Relaxed structures from a DFT study of these cases:
- an O vacancy with added 2 H near the interface of SiO2 on Si(001) (model 2)
- an O vacancy near the interface of SiO2 on Si(001) (model 2)

They can include metastable forms and reference structures, such as a clean host or a free molecule. Learned potentials proposed many of the starting structures, and made any amorphous part.

A periodic cell (H8O83Si167, charge +2), relaxed in r2SCAN:
258
Lattice="12.1738 0 0 0 12.1738 0 0.0833 -0.0539 29.9199" pbc="T T T"
H 12.122 8.195 0.067
Si 9.066 6.95 0.214
Si 7.034 10.748 0.558
Si 4.098 5.246 0.668
O 7.851 7.94 0.662
Si 0.929 0.417 0.826
O 8.595 5.582 0.939
H 3.513 1.228 1.139
Si 10.053 3.014 1.095
O 3.854 6.797 1.059
Si 11.161 7.761 1.096
O 2.039 11.428 1.139
Si 4.899 1.755 1.228
Si 0.016 4.095 1.225
Si 10.908 11.65 1.271
Si 7.315 8.84 1.945
O 2.98 9.104 1.886
Si 6.143 0.056 2.222
Si 8.727 4.595 2.239
Si 1.128 2.339 2.308
Si 4.733 3.76 2.371
Si 3.533 7.653 2.412
Si 9.914 1.157 2.488
Si 12.05 6.071 2.465
Si 10.988 9.658 2.472
Si 2.507 10.569 2.451
Si 6.731 4.278 3.538
Si 5.58 8.004 3.507
Si 7.924 0.668 3.641
Si 9.027 9.191 3.627
Si 4.346 11.501 3.617
Si 2.953 3.013 3.685
Si 1.789 6.682 3.707
Si 10.269 5.464 3.825
Si 0.631 10.23 3.829
Si 11.64 1.818 3.882
Si 6.122 6.133 4.898
Si 3.671 1.169 4.978
Si 7.303 2.486 4.994
Si 9.634 7.356 5.049
Si 4.931 9.719 5.017
Si 8.486 11 5.019
Si 2.387 4.847 5.055
Si 0.042 12.111 5.134
Si 10.967 3.662 5.162
Si 1.215 8.438 5.17
Si 4.285 5.491 6.311
Si 1.888 0.572 6.422
Si 5.481 1.838 6.351
Si 9.105 3.042 6.429
Si 7.849 6.713 6.406
Si 11.494 7.897 6.437
Si 3.094 9.106 6.405
Si 6.697 10.369 6.404
Si 10.327 11.547 6.407
Si 0.611 4.279 6.489
Si 6.091 0.022 7.739
Si 4.875 3.669 7.715
Si 3.675 7.287 7.745
Si 9.73 1.201 7.765
Si 1.243 2.406 7.775
Si 8.493 4.884 7.764
Si 12.137 6.099 7.819
Si 7.275 8.544 7.769
Si 10.928 9.737 7.787
Si 2.477 10.931 7.781
Si 7.912 0.594 9.117
Si 11.575 1.788 9.121
Si 3.062 3.046 9.115
Si 6.681 4.26 9.123
Si 1.83 6.727 9.117
Si 5.459 7.939 9.13
Si 9.098 9.135 9.135
Si 0.61 10.347 9.118
Si 4.29 11.587 9.123
Si 10.31 5.475 9.153
Si 3.662 1.215 10.496
Si 7.276 2.402 10.468
Si 10.932 3.613 10.46
Si 2.444 4.888 10.45
Si 6.091 6.117 10.462
Si 9.716 7.327 10.495
Si 1.222 8.546 10.501
Si 4.878 9.78 10.498
Si 8.518 10.962 10.507
Si 12.18 12.146 10.52
Si 9.104 2.976 11.812
Si 0.596 4.268 11.769
Si 4.278 5.495 11.809
Si 7.89 6.745 11.848
Si 11.539 7.961 11.849
Si 1.851 0.574 11.873
Si 5.474 1.808 11.877
Si 3.043 9.204 11.852
Si 6.694 10.394 11.874
Si 10.347 11.53 11.894
Si 1.244 2.463 13.115
Si 8.458 4.833 13.083
Si 12.125 6.088 13.113
Si 3.707 7.358 13.118
Si 9.688 1.171 13.235
Si 4.906 3.681 13.184
Si 7.353 8.606 13.234
Si 6.025 -0.013 13.296
Si 10.98 9.736 13.332
Si 2.425 10.946 13.343
Si 1.816 6.77 14.34
Si 11.602 1.837 14.435
Si 10.244 5.441 14.42
Si 3.067 3.065 14.477
Si 5.518 7.961 14.518
Si 6.738 4.256 14.571
Si 7.85 0.569 14.652
Si 9.144 9.177 14.719
Si 0.6 10.364 14.775
Si 4.24 11.507 14.757
Si 2.531 5.014 15.66
Si 10.948 3.646 15.756
Si 6.352 6.2 15.825
Si 3.637 1.312 15.934
Si 9.384 7.1 15.859
Si 12.149 0.184 15.995
Si 7.362 2.466 15.988
Si 1.184 8.354 15.975
Si 4.859 9.574 16.11
Si 8.486 10.992 16.149
O 7.876 6.647 16.467
Si 0.476 4.827 16.847
Si 11.596 7.011 16.945
Si 4.212 6.023 17.031
Si 10.113 0.27 17.21
Si 9.404 2.594 17.218
Si 1.727 1.123 17.305
Si 5.468 1.946 17.267
Si 3.232 8.215 17.29
Si 6.764 9.937 17.522
O 5.053 3.223 18.184
O 5.859 0.777 18.321
Si 1.343 3.3 18.33
H 2.09 0.222 18.424
Si 4.15 4.435 18.739
O 11.518 7.484 18.714
O 9.496 3.324 18.765
O 10.459 9.942 18.77
O 2.968 8.506 18.898
Si 5.981 11.511 19.03
O 2.653 3.835 19.134
H 11.359 3.406 19.158
H 0.207 7.471 19.187
O 8.94 7.839 19.277
Si 7.344 8.36 19.297
Si 10.632 11.509 19.254
O 6.322 7.094 19.504
Si 10.371 8.522 19.484
O 12.221 3.219 19.612
O 4.538 11.1 19.649
O 12.149 11.708 19.823
O 4.848 4.934 20.104
O 8.032 1.782 20.335
Si 8.947 3.092 20.3
O 6.997 11.606 20.293
Si 2.93 8.274 20.499
H 7.25 9.145 20.545
O 9.626 11.818 20.492
Si 5.414 6.344 20.65
O 2.433 -0.033 20.786
O 1.384 7.792 20.821
Si 8.193 0.277 20.944
O 8.227 4.376 20.948
O 11.03 8.672 20.927
O 4.102 7.259 20.976
Si 3.69 11.139 21.02
Si 0.86 12.13 21.119
O 10.276 2.751 21.189
Si 11.867 2.817 21.268
O 3.111 9.654 21.293
O 0.45 1.464 21.549
Si 12.217 7.927 21.764
O 6.35 5.948 21.913
O 11.648 6.428 21.887
O 0.191 3.955 22.239
Si 7.351 4.721 22.304
O 0.614 11.144 22.336
O 4.601 11.574 22.261
H 8.123 0.271 22.404
O 6.607 3.346 22.724
Si 12.014 5.335 23.016
O 0.221 8.729 23.137
O 8.288 5.174 23.54
Si 0.066 10.295 23.584
O 4.981 1.517 23.686
O 1.156 5.857 23.747
O 10.701 10.734 23.793
Si 4.622 12.126 23.785
Si 6.109 2.588 24.08
O 10.826 5.236 24.062
O 3.154 11.899 24.421
Si 9.413 4.744 24.639
O 9.534 3.134 24.736
O 5.723 11.38 24.675
O 7.323 1.805 24.822
O 8.209 10.605 24.77
O 0.965 10.549 24.896
O 5.473 3.707 25.036
O 3.258 5.236 24.979
O 5.65 6.313 24.956
O 6.321 8.854 24.962
Si 9.72 11.069 25.048
O 9.661 0.511 25.247
Si 1.684 5.424 25.213
Si 6.74 10.356 25.38
Si 8.816 1.879 25.463
Si 4.757 5.069 25.488
Si 2.402 10.995 25.527
O 0.992 3.99 25.578
Si 6.045 7.573 25.893
O 3.295 9.704 25.905
O 9.169 5.441 26.071
O 1.314 6.625 26.228
O 10.316 10.152 26.228
O 2.933 2.517 26.518
O 0.467 1.568 26.805
Si 1.388 2.927 26.755
O 7.369 7.237 26.754
O 4.826 7.872 26.91
O 2.177 11.789 26.909
O 8.739 2.215 27.033
O 6.705 10.503 27.006
O 4.733 5.121 27.1
H 3.619 2.584 27.192
Si 8.265 6.009 27.297
Si 3.732 8.982 27.303
O 12.031 8.504 27.503
Si 1.101 7.434 27.624
Si 11.139 9.873 27.585
Si 0.904 0.249 27.679
O 7.3 4.79 27.77
O 12.015 11.218 27.831
O 2.431 8.299 27.97
O 5.43 2.891 28.084
O 1.137 3.714 28.124
Si 5.763 4.484 28.157
O 5.519 0.272 28.266
O 4.443 10.028 28.323
Si 5.854 10.847 28.377
O 9.284 0.148 28.501
O 9.157 6.574 28.527
Si 8.866 1.713 28.553
O 0.91 6.281 28.757
O 10.017 9.79 28.772
Si 5.86 1.652 29.054
O 1.255 0.765 29.175
O 7.451 1.806 29.323
Si 1.303 4.783 29.306
O 9.868 2.651 29.403
O 5.477 5.119 29.605
Si 9.396 11.094 29.596
O 2.873 4.711 29.756

A periodic cell (H8O83Si167, charge +2), relaxed in r2SCAN:
258
Lattice="12.1738 0 0 0 12.1738 0 0.0833 -0.0539 29.9199" pbc="T T T"
H 12.134 8.188 0.062
Si 9.076 6.945 0.202
Si 7.04 10.742 0.549
Si 4.112 5.242 0.661
O 7.86 7.93 0.657
Si 0.937 0.409 0.818
O 8.61 5.571 0.922
H 3.52 1.226 1.13
Si 10.066 3.009 1.095
O 3.861 6.791 1.054
Si 11.17 7.755 1.089
O 2.046 11.421 1.137
Si 4.907 1.752 1.222
Si 0.029 4.092 1.221
Si 10.915 11.644 1.265
Si 7.322 8.833 1.937
O 2.986 9.098 1.883
Si 6.149 0.051 2.215
Si 8.736 4.592 2.23
Si 1.136 2.332 2.302
Si 4.74 3.756 2.367
Si 3.54 7.646 2.408
Si 2.514 10.563 2.449
Si 9.922 1.15 2.485
Si 12.057 6.067 2.461
Si 10.994 9.652 2.466
Si 6.739 4.275 3.533
Si 5.587 7.998 3.502
Si 7.93 0.664 3.636
Si 9.033 9.187 3.621
Si 4.352 11.496 3.613
Si 2.959 3.008 3.68
Si 1.795 6.678 3.704
Si 10.274 5.461 3.819
Si 0.636 10.224 3.826
Si 11.648 1.813 3.878
Si 6.128 6.128 4.895
Si 3.677 1.164 4.974
Si 7.308 2.481 4.989
Si 9.638 7.352 5.045
Si 4.936 9.713 5.013
Si 8.49 10.995 5.015
Si 2.391 4.841 5.051
Si 0.047 12.106 5.131
Si 10.97 3.658 5.157
Si 1.219 8.433 5.168
Si 5.485 1.833 6.348
Si 4.289 5.486 6.308
Si 1.893 0.567 6.418
Si 9.109 3.039 6.426
Si 7.853 6.709 6.404
Si 11.497 7.893 6.434
Si 3.098 9.101 6.402
Si 6.701 10.363 6.401
Si 10.331 11.543 6.404
Si 0.614 4.274 6.485
Si 6.092 0.014 7.736
Si 4.878 3.663 7.713
Si 3.678 7.282 7.743
Si 9.732 1.197 7.763
Si 1.246 2.402 7.77
Si 8.495 4.879 7.764
Si 12.139 6.093 7.816
Si 7.278 8.539 7.769
Si 10.93 9.733 7.785
Si 2.478 10.926 7.779
Si 7.913 0.587 9.112
Si 11.578 1.786 9.118
Si 3.064 3.042 9.113
Si 6.681 4.256 9.123
Si 1.831 6.722 9.114
Si 5.46 7.935 9.13
Si 9.102 9.131 9.136
Si 0.61 10.344 9.118
Si 4.29 11.579 9.122
Si 10.312 5.472 9.154
Si 2.444 4.883 10.448
Si 3.661 1.209 10.494
Si 7.275 2.393 10.462
Si 10.935 3.609 10.46
Si 6.09 6.114 10.464
Si 9.719 7.325 10.497
Si 1.221 8.54 10.499
Si 4.875 9.774 10.501
Si 8.521 10.959 10.508
Si 12.177 12.144 10.519
Si 9.103 2.964 11.803
Si 0.598 4.269 11.771
Si 4.273 5.495 11.811
Si 7.89 6.742 11.847
Si 1.85 0.566 11.871
Si 5.473 1.802 11.874
Si 11.543 7.958 11.854
Si 3.038 9.193 11.855
Si 6.694 10.392 11.872
Si 10.348 11.528 11.9
Si 1.241 2.457 13.111
Si 8.463 4.821 13.067
Si 12.124 6.084 13.122
Si 3.69 7.347 13.134
Si 9.684 1.17 13.242
Si 4.903 3.678 13.179
Si 7.353 8.606 13.231
Si 6.027 -0.014 13.298
Si 10.981 9.736 13.336
Si 2.416 10.935 13.342
Si 11.603 1.836 14.438
Si 10.235 5.436 14.407
Si 1.798 6.779 14.375
Si 3.065 3.058 14.471
Si 5.51 7.97 14.515
Si 6.741 4.257 14.554
Si 7.844 0.569 14.668
Si 9.144 9.169 14.714
Si 4.239 11.486 14.747
Si 0.605 10.347 14.79
Si 2.513 4.992 15.671
Si 10.952 3.647 15.754
Si 6.377 6.209 15.797
Si 9.409 7.093 15.849
Si 3.646 1.295 15.911
Si 12.141 0.178 15.995
Si 7.366 2.492 15.995
Si 1.147 8.344 16.03
Si 4.856 9.571 16.123
Si 8.486 10.982 16.152
O 7.882 6.646 16.448
Si 0.444 4.892 16.851
Si 4.207 6.066 16.975
Si 11.532 7.073 17.091
Si 10.112 0.254 17.225
Si 5.465 1.937 17.246
Si 9.418 2.583 17.226
Si 1.743 1.115 17.294
Si 3.209 8.248 17.322
Si 6.763 9.928 17.529
O 4.91 3.163 18.194
O 5.93 0.807 18.305
Si 1.205 3.28 18.256
H 2.094 0.274 18.46
Si 4.228 4.515 18.675
O 11.352 7.444 18.681
O 9.541 3.303 18.79
O 10.417 9.94 18.776
O 3.033 8.511 18.939
Si 6.005 11.531 19.013
H 11.264 3.361 19.163
O 2.581 3.891 19.24
Si 10.632 11.478 19.267
O 8.869 7.928 19.439
Si 7.291 8.376 19.354
O 6.318 7.048 19.494
Si 10.392 8.48 19.468
O 12.16 3.165 19.582
O 4.542 11.194 19.626
O 12.159 11.694 19.815
H 2.389 4.211 20.138
O 4.79 4.949 20.112
O 8.033 1.784 20.347
Si 8.947 3.09 20.318
O 7.031 11.6 20.268
Si 2.966 8.302 20.546
O 9.658 11.855 20.517
H 7.001 9.151 20.579
Si 5.42 6.355 20.671
O 2.43 -0.009 20.791
Si 8.207 0.274 20.95
O 8.208 4.375 20.938
O 11.072 8.71 20.908
O 4.138 7.276 21.026
O 1.486 7.797 20.956
Si 3.716 11.193 21.01
Si 0.855 12.108 21.12
O 10.26 2.777 21.243
Si 11.849 2.797 21.271
O 3.196 9.698 21.3
O 0.427 1.445 21.553
Si 0.061 7.936 21.728
O 6.338 5.917 21.926
O 11.661 6.432 21.86
O 0.262 3.974 22.146
O 4.631 11.66 22.238
Si 7.356 4.705 22.313
O 0.629 11.12 22.335
H 8.108 0.263 22.408
O 6.618 3.327 22.735
Si 12.037 5.337 22.969
O 0.186 8.705 23.143
O 8.299 5.164 23.539
Si 12.236 10.267 23.577
O 4.959 1.545 23.738
O 1.174 5.827 23.729
Si 4.623 -0.028 23.784
O 10.709 10.75 23.791
O 10.848 5.17 24.005
Si 6.119 2.589 24.105
O 3.154 11.877 24.398
Si 9.436 4.728 24.624
O 9.535 3.118 24.735
O 5.729 11.39 24.66
O 7.326 1.79 24.837
O 8.215 10.611 24.764
O 5.641 6.33 24.95
O 6.323 8.864 24.949
O 0.968 10.525 24.889
O 3.267 5.213 24.976
Si 9.729 11.065 25.047
O 5.514 3.73 25.053
Si 1.69 5.407 25.202
O 9.669 0.504 25.266
Si 6.744 10.366 25.368
Si 8.821 1.869 25.474
Si 4.767 5.08 25.493
Si 2.405 10.975 25.51
O 1.001 3.974 25.574
Si 6.06 7.585 25.883
O 3.31 9.693 25.893
O 9.209 5.44 26.054
O 1.319 6.611 26.213
O 10.32 10.135 26.221
O 2.945 2.505 26.521
O 7.401 7.239 26.715
O 0.478 1.557 26.8
Si 1.399 2.915 26.753
O 4.861 7.884 26.922
O 2.184 11.775 26.891
O 8.745 2.218 27.041
O 6.703 10.51 26.995
O 4.741 5.133 27.104
H 3.629 2.585 27.195
Si 8.29 6.012 27.272
Si 3.746 8.982 27.296
O 12.042 8.493 27.496
Si 1.113 7.424 27.609
Si 11.147 9.861 27.575
Si 0.916 0.234 27.668
O 7.314 4.802 27.747
O 12.023 11.207 27.821
O 2.446 8.286 27.953
O 5.453 2.898 28.078
O 1.146 3.703 28.122
Si 5.781 4.492 28.151
O 5.529 0.279 28.261
O 4.441 10.039 28.317
Si 5.856 10.852 28.368
O 9.291 0.143 28.498
O 9.169 6.576 28.513
Si 8.876 1.708 28.557
O 0.926 6.272 28.745
O 10.027 9.782 28.766
Si 5.873 1.658 29.051
O 1.269 0.748 29.165
O 7.464 1.804 29.33
Si 1.319 4.776 29.299
O 9.884 2.643 29.404
O 5.497 5.12 29.603
Si 9.404 11.085 29.589
O 2.891 4.704 29.744

A periodic cell (H8O83Si167, charge +2), relaxed in HSE06:
258
Lattice="12.1738 0 0 0 12.1738 0 0.0833 -0.0539 29.9199" pbc="T T T"
H 12.096 8.161 0.07
Si 9.038 6.944 0.231
Si 7.038 10.748 0.556
Si 4.095 5.247 0.676
O 7.828 7.931 0.685
Si 0.928 0.41 0.829
O 8.579 5.579 0.965
Si 10.043 3.011 1.104
O 3.875 6.796 1.079
Si 11.136 7.75 1.103
H 3.515 1.223 1.175
Si 4.903 1.752 1.236
Si 12.175 4.096 1.229
O 2.038 11.431 1.16
Si 10.91 11.645 1.281
O 2.974 9.099 1.899
Si 7.303 8.847 1.952
Si 6.148 0.052 2.219
Si 1.119 2.339 2.298
Si 8.722 4.588 2.252
Si 4.733 3.756 2.373
Si 3.531 7.652 2.419
Si 9.913 1.151 2.492
Si 12.033 6.067 2.472
Si 10.982 9.651 2.474
Si 2.506 10.563 2.458
Si 6.725 4.271 3.543
Si 5.576 8.007 3.511
Si 7.921 0.665 3.639
Si 9.02 9.191 3.625
Si 4.349 11.496 3.609
Si 2.946 3.006 3.671
Si 1.778 6.677 3.699
Si 10.26 5.459 3.832
Si 0.624 10.222 3.826
Si 11.638 1.818 3.874
Si 6.116 6.13 4.892
Si 3.665 1.163 4.96
Si 7.296 2.479 4.99
Si 2.378 4.839 5.038
Si 9.623 7.355 5.042
Si 4.924 9.717 5.012
Si 8.478 10.998 5.014
Si 0.033 12.107 5.118
Si 10.961 3.656 5.156
Si 1.206 8.429 5.161
Si 5.47 1.829 6.334
Si 4.275 5.482 6.292
Si 1.88 0.567 6.397
Si 9.099 3.036 6.416
Si 7.84 6.71 6.397
Si 11.483 7.892 6.422
Si 3.086 9.098 6.387
Si 6.689 10.364 6.393
Si 10.32 11.545 6.39
Si 0.606 4.275 6.474
Si 6.075 0.014 7.719
Si 9.724 1.197 7.746
Si 1.237 2.399 7.748
Si 4.861 3.657 7.692
Si 8.485 4.877 7.746
Si 3.663 7.277 7.721
Si 2.462 10.924 7.75
Si 12.128 6.094 7.798
Si 7.263 8.54 7.754
Si 10.919 9.736 7.763
Si 7.902 0.583 9.084
Si 11.571 1.786 9.094
Si 3.049 3.038 9.091
Si 6.668 4.243 9.091
Si 10.304 5.466 9.13
Si 1.817 6.725 9.092
Si 5.443 7.927 9.104
Si 9.091 9.132 9.108
Si 0.599 10.346 9.086
Si 4.267 11.58 9.091
Si 7.26 2.381 10.43
Si 10.93 3.606 10.436
Si 2.426 4.883 10.417
Si 6.069 6.095 10.422
Si 3.639 1.202 10.467
Si 9.71 7.325 10.458
Si 1.206 8.55 10.467
Si 4.845 9.77 10.456
Si 8.514 10.96 10.476
Si 12.182 12.145 10.486
Si 0.589 4.271 11.749
Si 5.455 1.788 11.832
Si 9.094 2.945 11.761
Si 4.257 5.483 11.771
Si 7.883 6.71 11.784
Si 11.529 7.956 11.815
Si 3.016 9.208 11.822
Si 6.669 10.389 11.805
Si 1.832 0.578 11.859
Si 10.355 11.531 11.853
Si 8.449 4.798 13.017
Si 1.237 2.475 13.103
Si 4.871 3.654 13.129
Si 12.113 6.096 13.089
Si 3.655 7.347 13.065
Si 7.281 8.57 13.127
Si 9.717 1.166 13.199
Si 6 12.133 13.244
Si 10.982 9.742 13.286
Si 2.411 10.95 13.325
Si 1.8 6.753 14.333
Si 11.595 1.886 14.439
Si 10.242 5.376 14.356
Si 5.461 7.952 14.445
Si 3.063 3.058 14.469
Si 6.714 4.231 14.474
Si 7.849 0.567 14.558
Si 9.084 9.156 14.573
Si 4.236 11.512 14.74
Si 0.584 10.366 14.765
Si 9.182 7.043 15.582
Si 2.518 5.005 15.654
Si 6.24 6.161 15.715
Si 10.978 3.698 15.808
Si 3.673 1.32 15.933
Si 7.398 2.454 15.866
Si 0.06 0.232 15.955
Si 1.256 8.376 15.954
Si 8.193 10.845 15.96
Si 4.837 9.554 16.067
O 7.771 6.635 16.315
H 10.401 7.117 16.678
H 9.396 11.445 16.902
Si 0.568 4.736 16.965
Si 4.206 6.021 16.989
Si 5.557 1.983 17.199
Si 9.353 2.695 17.209
Si 11.991 6.997 17.223
Si 1.793 1.112 17.324
Si 3.261 8.21 17.299
Si 10.377 0.505 17.365
Si 6.677 9.897 17.553
O 5.265 3.299 18.098
O 6.034 0.812 18.206
H 2.094 0.073 18.336
Si 1.418 3.207 18.512
O 9.132 3.399 18.677
Si 4.288 4.44 18.689
O 11.539 7.516 18.679
O 10.54 10.004 18.754
O 3.017 8.495 18.893
O 2.854 3.763 19.03
Si 5.995 11.592 19.005
O 9.009 7.947 19.256
Si 7.427 8.383 19.334
Si 10.512 8.53 19.428
Si 10.715 11.512 19.355
O 6.428 7.109 19.517
O 4.52 11.377 19.618
O 0.468 3.005 19.788
O 12.208 11.744 19.914
O 4.941 4.983 20.05
O 7.044 11.612 20.229
Si 8.943 3.114 20.274
O 8.05 1.788 20.437
Si 3.006 8.319 20.517
H 7.275 9.209 20.545
O 9.638 11.813 20.512
Si 5.49 6.376 20.649
O 2.427 0.077 20.89
O 10.36 2.768 20.945
O 11.12 8.711 20.895
Si 8.207 0.269 20.969
O 8.265 4.37 21.018
O 4.205 7.316 20.96
O 1.535 7.846 20.983
Si 3.713 11.272 21.017
Si 11.94 2.787 21.224
O 3.255 9.744 21.2
Si 0.859 -0.014 21.26
Si 0.099 7.926 21.742
O 0.286 1.383 21.806
O 11.705 6.425 21.839
O 6.388 5.962 21.926
O 0.1 3.918 22.287
Si 7.359 4.719 22.336
O 4.647 11.658 22.259
H 8.092 0.165 22.42
O 0.695 11.038 22.366
O 6.562 3.369 22.734
Si 11.995 5.334 22.988
O 0.165 8.672 23.172
O 8.252 5.151 23.608
Si 0.076 10.233 23.608
O 1.14 5.818 23.748
Si 4.638 -0.03 23.804
O 4.976 1.538 23.766
O 10.73 10.744 23.813
O 10.796 5.319 24.04
Si 6.109 2.619 24.104
O 3.173 11.865 24.422
Si 9.432 4.764 24.658
O 5.749 11.385 24.67
O 7.354 1.86 24.817
O 9.59 3.156 24.769
O 8.227 10.602 24.798
O 0.982 10.493 24.918
O 3.233 5.216 25.007
O 5.603 6.34 24.962
O 6.329 8.861 24.979
O 5.481 3.734 25.067
Si 9.739 11.08 25.052
O 9.663 0.521 25.239
Si 1.656 5.411 25.213
Si 6.752 10.362 25.389
Si 8.845 1.901 25.461
Si 4.736 5.084 25.499
Si 2.409 10.976 25.529
O 0.966 3.991 25.62
Si 6.041 7.579 25.9
O 3.316 9.705 25.933
O 9.191 5.438 26.104
O 1.297 6.622 26.225
O 10.331 10.174 26.244
O 2.908 2.487 26.534
O 7.369 7.22 26.741
O 0.452 1.564 26.837
Si 1.374 2.919 26.774
O 4.848 7.883 26.943
O 2.169 11.789 26.897
O 8.754 2.205 27.038
O 6.691 10.516 27.015
O 4.727 5.133 27.112
H 3.606 2.601 27.184
Si 8.262 6.003 27.303
Si 3.739 8.976 27.324
O 12.034 8.505 27.52
Si 1.099 7.429 27.616
Si 11.148 9.876 27.594
Si 0.91 0.241 27.686
O 7.291 4.791 27.781
O 12.028 11.209 27.862
O 2.435 8.282 27.969
O 5.416 2.894 28.095
O 1.152 3.696 28.156
Si 5.755 4.485 28.158
O 5.493 0.268 28.286
O 4.442 10.018 28.356
Si 5.842 10.849 28.383
O 9.291 0.153 28.527
Si 8.861 1.711 28.556
O 9.128 6.573 28.55
O 0.905 6.277 28.753
O 10.024 9.794 28.781
Si 5.848 1.652 29.052
O 1.266 0.748 29.185
O 7.439 1.792 29.311
Si 1.295 4.788 29.312
O 9.844 2.654 29.421
O 5.464 5.108 29.61
Si 9.403 11.092 29.603
O 2.851 4.726 29.801
